| compound | space group | functional | remark | result |
|---|---|---|---|---|
| DyRh2Si2 | I4/mmm | r2SCAN meta-GGA | metallic, and in good metals electrons carry most of the heat | electronic heat conductivity λe at 300 K by the Wiedemann–Franz–Lorenz law 40 W/m-K; Pugh ratio (K/G) 1.73; longitudinal wave velocity 5.84 km s⁻¹; transverse elastic wave velocity vt 3.34 km s⁻¹; Debye-averaged speed of sound 3.71 km s⁻¹; ΘD 437 K; minimum phonon thermal conductivity 1.1 W/m-K |
| PbCuF5 | C2/c | r2SCAN meta-GGA | - | formation energy per atom -2.05 eV atom⁻¹ |